Simulation summary

Compound	Method	Remark	Result
Cmcm Ta3N5(110) on P63/mmc AgCoO2(0001)	r²SCAN+rVV10	-	W_sep 1.23 J m-2; smallest cross-interface atomic separation 2.04 Å; dipole-induced potential shift at the interface -0.30 eV
AlSb on amorphous ZrO2	r2SCAN	a learned potential made the glass; this method failed a lab check: effective work function on HfO₂	effective work function (EWF) 3.704 eV
Zr3Mo gate electrode on alumina	r2SCAN	a learned potential made the glass; this method failed a lab check: effective work function on HfO₂	effective work function (EWF) 3.774 eV
6H-SiC(000-1)–Ta2Co interface	r2SCAN	-	interfacial energy per unit area (γ_int) 1.57 J m-2
zinc germanium phosphide (110) covered by CaMg2Sb2(0001)	r²SCAN+rVV10	-	W_sep 0.86 J m-2; smallest cross-interface atomic separation 2.44 Å; dipole-induced potential shift at the interface -1.83 eV
lanthanum oxide (0001)–lanthanum(001) interface	r²SCAN+rVV10	this method failed a lab check: a work of adhesion's change between two substrates	W_sep 1.30 J m-2; W_ad (capped at 2γ_metal) 1.30 J m-2; equilibrium wetting angle θ_eq 56 degrees
indium phosphide (001)–VPd2 interface	r2SCAN	-	interfacial energy per unit area (γ_int) 0.03 J m-2
6H-SiC(000-1)–Zr5Pb3 interface	r2SCAN	-	interfacial energy per unit area (γ_int) 1.13 J m-2
ScPtSb(110) covered by titanium dioxide (110) [P4_2/mnm]	r²SCAN+rVV10	-	W_sep 1.58 J m-2; smallest cross-interface atomic separation 1.96 Å; dipole-induced potential shift at the interface 0.71 eV
amorphous Tb2O3 on monolayer WSe2	r2SCAN	a learned potential made the glass; this method failed its lab check	dielectric film density 7.695 g cm⁻³; electronic contribution to the insulator's dielectric constant 3.812
Ir4Si5(100) covered by fcc cobalt(110)	r²SCAN+rVV10	-	W_sep 3.47 J m-2; smallest cross-interface atomic separation 2.23 Å; contact potential difference (CPD) -0.15 eV
hafnium(10-10)/1L tin selenide junction	r²SCAN+rVV10 with HSE06 band edges	the sheet didn't stay whole; this method failed a lab check: a barrier's change between two contacts, against spectra	Schottky barrier Φ_n 0.825 eV; Schottky barrier Φ_p 0.72 eV